{"formula": "(110) tetragonal ZrTiCoPd surface", "sg": "P4mm", "case": "6.3-Å-thick slab", "xc": "HSE06", "remark": "doubtful: it includes the strain energy of another functional's geometry", "surface energy [J/m2]": 1.69}
{"formula": "monoclinic MnAuO3", "sg": "P21/m", "xc": "rMS-RPBEl", "remark": "not the ground state", "largest spin moment on one atom [μB]": 3.624}
{"formula": "tetragonal AgAl5", "sg": "P4/mmm", "xc": "TPSS", "density of states within about 0.4 eV of the Fermi level [states/eV per atom]": 0.372}
{"formula": "(110) orthorhombic CaY2Se4 surface", "sg": "Imma", "case": "11.6-Å-thick slab", "xc": "r2SCAN", "surface energy [J/m2]": 0.44}
{"formula": "trigonal SnSb11", "sg": "P3m1", "case": "neutral tin vacancy, 48-atom supercell, Sb-rich conditions", "xc": "MS-PBEl", "remark": "doubtful: it includes the strain energy of another functional's geometry", "defect formation energy [eV]": 1.67}
{"formula": "trigonal Si3CGe2", "sg": "P3m1", "xc": "r2SCAN", "density of states within about 0.2 eV of the Fermi level [states/eV per atom]": 0.088}
{"formula": "trigonal K3ZrTa2O9", "sg": "P-3m1", "case": "neutral tantalum vacancy, 30 atoms per supercell, pure elements as reference", "xc": "r2SCAN+rVV10", "remark": "doubtful: it includes the strain energy of another functional's geometry", "defect formation energy [eV]": 20.43}
{"formula": "cubic Be3ZnTe4", "sg": "P-43m", "case": "gallium at the beryllium position, 1/12 substitution", "xc": "PBEsol", "substitution energy [eV]": 1.25}
{"formula": "monoclinic La3PtCu", "sg": "C2/m", "xc": "HSE06", "calculated band gap [eV]": 0.00}
{"formula": "orthorhombic Sn3Ge3Si", "sg": "Imm2", "case": "neutral silicon self-interstitial, simulation box of 28 atoms", "xc": "r2SCAN", "density of states within about 0.4 eV of the Fermi level [states/eV per atom]": 0.171}
{"formula": "(110) orthorhombic TiV2Ir surface", "sg": "Ama2", "case": "3.9-Å-thick slab", "xc": "PET-OMAD-S (machine-learned potential)", "surface energy [J/m2]": 2.59}
{"formula": "(11-20) rhombohedral MgSnF6 surface", "sg": "R-3", "case": "13.3-Å-thick slab", "xc": "HSE12", "calculated band gap [eV]": 7.83}
{"formula": "Ti2Rh", "sg": "I4/mmm", "case": "(001) surface, 19.4 Å film", "xc": "HSEsol", "density of states within about 0.2 eV of the Fermi level [states/eV per atom]": 0.698}
{"formula": "trigonal ordered Mg0.25Cd0.75Se0.25Te0.75", "sg": "P3m1", "case": "neutral cadmium vacancy (next to 1 Se and 3 Te), 32 atoms per supercell, pure elements as reference", "xc": "r2SCAN+SOC", "remark": "doubtful: it includes the strain energy of another functional's geometry", "defect formation energy [eV]": 2.82}
{"formula": "FePd5", "sg": "Cmmm", "xc": "PBEsol", "lattice constant a [Å]": 3.829, "lattice constant b [Å]": 11.45, "lattice constant c [Å]": 3.883, "density [g/cm³]": 11.47, "mean distance to the nearest neighbour [Å]": 2.673, "shortest distance between two atoms [Å]": 2.666}
{"formula": "orthorhombic ordered TlOCl0.5Br0.5", "sg": "Pmm2", "case": "two-dimensional crystal, 2 ML", "xc": "HSE06+D3", "mean distance to the nearest neighbour [Å]": 2.350, "height between the outermost atoms [Å]": 14.66, "mean spacing of the layers [Å]": 8.719}